- Cu5Ba2Si2 [Cmcm]: r2SCAN calculated energy band gap 0.0 eV
- Rb2WSe4 [Pnma]: HSE06 calculated energy band gap 2.1 eV
- W3MoTe12O48 [P-1]: r2SCANh calculated energy band gap 3.3 eV
- Al2Ge2O7 [C2/c]: r2SCAN calculated energy band gap 4.4 eV